Calculated properties

[DFT (PBEsol)] Cs4Li4Te3Se (I4mm): lowest Γ-point phonon frequency excluding acoustic modes (imaginary reported as negative) = 44.40 cm-1, average ε∞ = 4.793, n_avg (long-wavelength limit, mean over directions) = 2.189, refractive index difference ne − no = -0.102
[r2SCAN meta-GGA] chalcopyrite-type CuPN2, +0.75% uniaxial strain along [110]: lowest Γ-point phonon frequency excluding acoustic modes (imaginary reported as negative) = 118.5 cm-1, lattice thermal conductivity at room temperature, averaged over x, y and z = 15.18 W/(m·K), κL (⊥ c, 300 K) = 14.39 W/(m·K), lattice thermal conductivity κL along c at room temperature = 16.74 W/(m·K), average lattice thermal conductivity of the isotopically pure crystal at room temperature = 15.23 W/(m·K)
[BEEF-vdW] hexagonal MoAs2 (P-6m2, #187): lowest Γ-point phonon frequency excluding acoustic modes (imaginary reported as negative) = 167.5 cm-1
[r2SCAN meta-GGA] Hf3Ge3N8 (R-3m), +1.5% biaxial strain in the (11-20) plane: lowest Γ-point phonon frequency excluding acoustic modes (imaginary reported as negative) = 82.05 cm-1, average ε∞ = 7.799, n_avg (long-wavelength limit, mean over directions) = 2.793
[r2SCAN+D3(BJ)] trigonal Sn3GeS2Se6 (P3m1, #156): lowest Γ-point phonon frequency excluding acoustic modes (imaginary reported as negative) = 15.76 cm-1
[PET-OMAD-S (machine-learned potential)] trigonal GeHgS2 (P-3m1, #164): lowest Γ-point phonon frequency excluding acoustic modes (imaginary reported as negative) = 14.97 cm-1
[DFT (PBEsol)] trigonal Cr2O (P-3m1, #164) (remark: not the ground state; doubtful): lowest Γ-point phonon frequency excluding acoustic modes (imaginary reported as negative) = -55.66 cm-1
[r2SCAN meta-GGA] tetragonal ordered Sc0.6Al0.4N (I4/mmm, #139): lowest Γ-point phonon frequency excluding acoustic modes (imaginary reported as negative) = 83.40 cm-1
[r2SCAN+D3(BJ)] monoclinic Cs3KRb2Au3Cl3 (Cm, #8): lowest Γ-point phonon frequency excluding acoustic modes (imaginary reported as negative) = 28.63 cm-1, average ε∞ = 3.037, n_avg (long-wavelength limit, mean over directions) = 1.743
[DFT (PBEsol)] tetragonal Cu8Ag (I4/mmm, #139): lowest Γ-point phonon frequency excluding acoustic modes (imaginary reported as negative) = 122.5 cm-1
[r2SCAN meta-GGA] tetragonal SrPb3O4 (I4mm, #107): lowest Γ-point phonon frequency excluding acoustic modes (imaginary reported as negative) = 58.00 cm-1
[r2SCAN+D3(BJ)] monoclinic BaSr4N2Se2 (C2/m, #12), on the lattice of BaSr4N2S2: lowest Γ-point phonon frequency excluding acoustic modes (imaginary reported as negative) = 36.66 cm-1
[HSE06+D3(BJ)] orthorhombic CuGeO3 (remark: not the ground state): lowest Γ-point phonon frequency excluding acoustic modes (imaginary reported as negative) = 55.07 cm-1
[r2SCAN meta-GGA] ThCr2Si2-type BaRh2As2 (I4/mmm, #139): lowest Γ-point phonon frequency excluding acoustic modes (imaginary reported as negative) = 80.29 cm-1
[PET-OMat-S (machine-learned potential)] tetragonal MnInGaTe4 (I-4, #82), on the lattice of MgInGaTe4: lowest Γ-point phonon frequency excluding acoustic modes (imaginary reported as negative) = 48.99 cm-1
[rVV10] trigonal Ti3S2Se4 (P3m1, #156), -0.5% biaxial strain in the (0001) plane: lowest Γ-point phonon frequency excluding acoustic modes (imaginary reported as negative) = 24.91 cm-1
[DFT (PBEsol)] tetragonal Rb2PdF5 (P4/mmm, #123), -2.4% biaxial strain in the (100) plane: lowest Γ-point phonon frequency excluding acoustic modes (imaginary reported as negative) = 57.42 cm-1
[r2SCAN+D3(BJ)-ATM] monoclinic Ca2LaBiO6 (C2/m, #12), on the lattice of Ca2LaNbO6: lowest Γ-point phonon frequency excluding acoustic modes (imaginary reported as negative) = -89.50 cm-1, average ε∞ = 4.141, n_avg (long-wavelength limit, mean over directions) = 2.035
[DFT (PBEsol)] CdZnSn2As4 (I-4): lowest Γ-point phonon frequency excluding acoustic modes (imaginary reported as negative) = 48.80 cm-1
[r2SCAN+D3(BJ)] Ti2Nb2SeS (Imma), +3.38% shear strain between [010] and [001]: lowest Γ-point phonon frequency excluding acoustic modes (imaginary reported as negative) = 70.63 cm-1
[DFT (PBEsol)] SrCuO6I (P312), +0.75% uniaxial strain along [1-100]: lowest Γ-point phonon frequency excluding acoustic modes (imaginary reported as negative) = 119.5 cm-1
[r2SCAN meta-GGA] Cs2HfBr5I (I4mm), -2% uniaxial strain along [110]: lowest Γ-point phonon frequency excluding acoustic modes (imaginary reported as negative) = 21.01 cm-1, average ε∞ = 3.244, n_avg (long-wavelength limit, mean over directions) = 1.801
[DFT (PBEsol)] rhombohedral Sn2Pb3Se2Te3 (R3m, #160), -1.6% uniaxial strain along [1-100]: lowest Γ-point phonon frequency excluding acoustic modes (imaginary reported as negative) = 34.00 cm-1
[DFT (PBEsol)] YAl2 (P6/mmm), +2% biaxial strain in the (0001) plane: lowest Γ-point phonon frequency excluding acoustic modes (imaginary reported as negative) = 157.0 cm-1
[r2SCAN meta-GGA] tetragonal BaCdTiSe4 (P4/nbm, #125): lowest Γ-point phonon frequency excluding acoustic modes (imaginary reported as negative) = 29.83 cm-1, average ε∞ = 5.231, n_avg (long-wavelength limit, mean over directions) = 2.287, refractive index difference ne − no = 0.095
[DFT-LDA] 2H-MoTe2, +4.5% shear strain between [1-100] and [0001]: lowest Γ-point phonon frequency excluding acoustic modes (imaginary reported as negative) = 22.10 cm-1
[Tersoff (force field)] rhombohedral ordered Si0.3Ge0.7 (R3m, #160): lowest Γ-point phonon frequency excluding acoustic modes (imaginary reported as negative) = 64.62 cm-1
[DFT (PBEsol)] rhombohedral VGaF6 (R-3, #148), +0.75% biaxial strain in the (0001) plane: lowest Γ-point phonon frequency excluding acoustic modes (imaginary reported as negative) = 114.5 cm-1
[DFT (PBEsol)] rhombohedral ordered Sn2.5Ge1.5C (R3m, #160), at 4 GPa: lowest Γ-point phonon frequency excluding acoustic modes (imaginary reported as negative) = 29.56 cm-1
[r2SCAN meta-GGA] Nb3TiMo4 (P4/mmm): lowest Γ-point phonon frequency excluding acoustic modes (imaginary reported as negative) = 52.40 cm-1
[PBE0+SOC] orthorhombic BaO3 (Aea2, #41), at 5 GPa: lowest Γ-point phonon frequency excluding acoustic modes (imaginary reported as negative) = 24.83 cm-1
[DFT (PBEsol)] MoPdNi4 (F-43m): lowest Γ-point phonon frequency excluding acoustic modes (imaginary reported as negative) = 102.3 cm-1